| Formula | Symmetry | Case | Method | Remark | Workfunction [eV] |
|---|---|---|---|---|---|
| (11$\bar{2}$0)-oriented trigonal V$_{3}$TiC$_{2}$P$_{2}$ surface | P3m1, no. 156 | 6.1 Å thick layer | LDA | - | 4.75 |
| (110)-oriented tetragonal ZrHf$_{2}$Mg surface | P4mm, no. 99 | 4.4 Å thick layer | r²SCAN+SOC | - | 3.69 |
| Zr6N5 | C2/m | (110) surface, 9.3 Å film | r²SCAN+SOC | - | 3.35 |
| AcFI$_{2}$ | - | Te$_{\mathrm{I}}$ in a sheet, 1-in-18 replacement | GGA-PBEsol | - | 5.93 |
| (100)-oriented tetragonal CuPd$_{2}$Hf surface | I4/mmm, no. 139 | 9.8 Å thick layer | r²SCAN+SOC | - | 4.25 |
| (001)-oriented tetragonal RuNb$_{2}$ surface | I4/mmm, no. 139 | 14.4 Å thick layer | optB88-vdW | - | 4.22 |
| (001)-oriented monoclinic Cu$_{3}$Ag$_{2}$Co$_{2}$ surface | C2/m, no. 12 | 11.8 Å thick layer | optPBE-vdW | - | 4.36 |
| rhombohedral Sc$_{2}$PTe$_{2}$ | R$\bar{3}$m, no. 166 | isolated sheet, number of layers: 2 | HSE06+D3(BJ) | doubtful | 5.76 |
| NiPd$_{3}$ | - | thin film exposing the (0001) face, thickness ≈ 9 Å, Co substituted for the outermost Pd | GGA-PBEsol | - | 4.93 |
| Mg6InBi5 | P-1 | (010) surface, 19.6 Å film | GGA-PBEsol | - | 4.00 |
| TiPt4 | Imma | (001) surface, 14.0 Å film | HISS | - | 4.74 |
| (010)-oriented monoclinic AgGeSiP$_{3}$ surface | Cm, no. 8 | 5.6 Å thick layer | WC | - | 5.21 |
| Pd3AsSe | C2/m | (001) surface, 12.8 Å film | HSE06 | - | 5.02 |
| Pt2NiCu3 | C2/m | (110) surface, 10.1 Å film | vdW-DF-C09 | - | 4.62 |
| (100)-oriented orthorhombic Sn$_{2}$Cu$_{2}$La$_{3}$ surface | Immm, no. 71 | 4.4 Å thick layer | HSE06 | - | 2.76 |
| (001)-oriented monoclinic Zn$_{2}$Pt$_{2}$Ti surface | C2/m, no. 12 | 13.3 Å thick layer | LDA | - | 4.46 |
| TaWAu | P4/nmm | (100) surface, 4.9 Å film | HSE06 | doubtful | 4.05 |
| GaNi$_{3}$Mn | - | thin film exposing the (110) face, thickness ≈ 8 Å, indices referred to the ordered cell | GGA-PBEsol | - | 4.62 |
| (110)-oriented tetragonal PtRh$_{4}$Ti$_{5}$ surface | P4/mmm, no. 123 | 6.1 Å thick layer | HSEsol | - | 4.45 |
| (001)-oriented monoclinic CuAuPd$_{3}$ surface | C2/c, no. 15 | 8.9 Å thick layer | GGA-PBEsol | - | 5.33 |
| (101)-oriented tetragonal ScY$_{3}$Mg$_{2}$ surface | P4/mmm, no. 123 | 13.9 Å thick layer | v2-sregTM | doubtful: the cells may differ in a second way, such as a distortion that only some of them made, so their differences needn't come from the stated change | 3.34 |
| (0001)-oriented hexagonal ZrHf$_{3}$Mg$_{3}$ surface | P6$_{3}$/m, no. 176 | 9.9 Å thick layer | r²SCAN | - | 4.08 |
| ZrTiSiGe | Pm | (010) surface, 5.5 Å film | HSE06 | - | 3.93 |
| (10$\bar{1}$0)-oriented hexagonal Ga$_{2}$Cu$_{3}$Mg surface | P6$_{3}$/mmc, no. 194 | 10.8 Å thick layer | HISS | - | 4.67 |